Computed values

We ran r2SCAN+rVV10 on a C atom (in C5H13O2Si; bonded to 3 H and O; one of 2 alike) of the adsorbed product of the step O-H* + Si(nPr)(OMe)3 → O-Si(nPr)(OMe)2* + MeOH on OH-terminated α-cristobalite SiO2(101) bearing 4.9 single Si–OH groups per square nanometer (adsorbed at a surface density of 0.61 × 10¹⁴ per cm²) (remark: the product may have lower forms) and found that its interatomic distance between bonded C and H atoms is 1.09 Å, its interatomic distance between bonded C and O atoms is 1.43 Å and its Δz above the uppermost heavy atom of the adsorbate-free surface is 1.7 Å.